Calculated properties

Q: What does r2SCAN+rVV10 give for RuO4 adsorbed on a full inhibitor layer of isopropanol (bound by iPrOH → C3H7O* + ½ H2; 3.8 per nm²), less one molecule per cell, on clean Ru(0001) surface (lateral cell area: 1.57 nm²)?
A: The shortest distance from the molecule's O to the surface's Ru is 1.94 Å, the height of the precursor's Ru above the undisturbed layer's top heavy atom is -0.9 Å and the net Bader charge of the adsorbed molecule is -1.51 e.